NaTlS (space group P3m1) by PBEsol+D3 => harmonic mean of the directional hole effective masses 0.677 m_e
Li2SiSe3 (space group Cc), lattice parameters set to Li2SiS3 values by HSE => calculated bandgap energy 3.11 eV
BeZnTe2 (space group R3m), (0001) biaxial strain, ε = +1.2% by PBEsol+D3(BJ) => calculated minimum direct energy gap 2.081 eV
HPbOI (space group C2/m) by optPBE-vdW => calculated bandgap energy 2.24 eV
MoC (space group P21/m) by GGA-PBEsol => electronic density of states near the Fermi level (within about 0.4 eV) 0.477 states/eV per atom, frequency of the highest optical mode at Γ in the computed cell 638.2 cm^-1
Hg4SSeTe2 (space group I-42m) by LDA => atomic volume 30.0 Å^3/atom
GaAl3Bi4 (space group P-4m2) by sX-LDA => calculated bandgap energy 0.00 eV
NiAu2F8 (space group C2/m) by HSE => total magnetic moment per atom 0.18 μ_B/atom
FeB-type HfSi (space group Pnma) by r²SCAN+rVV10 (remark: doubtful: it includes the strain energy of another functional's geometry) => formation energy per atom -0.88 eV atom⁻¹ [experiment: formation enthalpy = -34 kcal/mol (298 K, listed as formation energy)]
NbPt4 (space group I4/m) by HISS => second-order elastic constant C33 387.8 GPa, second-order elastic constant C44 123.3 GPa, Poisson's ratio from the Hill-averaged bulk and shear moduli 0.351, longitudinal sound velocity v_l (polycrystalline) 4.646 km s⁻¹, transverse elastic wave velocity in the polycrystal 2.228 km s⁻¹, Debye temperature Θ_D from the average sound velocity 300.3 K
In2S2Te (space group I41md) by PET-MAD-S 1.6 (machine-learned potential) (remark: without LO-TO splitting) => maximum zone-center phonon frequency (no LO-TO splitting) 338 cm^-1
Ta6NiPt (space group Pm-3) by LAK (remark: doubtful: it includes the strain energy of another functional's geometry) => formation energy per atom -0.25 eV atom⁻¹